Computed values

formula, system, theory, remark, Hf 4f7/2 core-level shift with respect to the substrate line [eV]
"hydroxylated monoclinic HfO2(-111) surface (2.3 terminal OH/nm², 2.3 bridging OH/nm²)", "surface Hf atom (bonded to 6 O, and to N of the adsorbate; 1.8 Å below the adsorbate-free surface's top heavy atom; one of 2 alike) beside reacted Sn(NMe2)4 (turned into C8H25N4Sn (with H from the slab, on Hf and O)), areal coverage of 0.76 per square nanometer", PBEsol ΔSCF on r2SCAN+rVV10 geometries, "its lab check passed, but had no case like this; other products may be lower; less sure for a transition metal in a compound", 0.12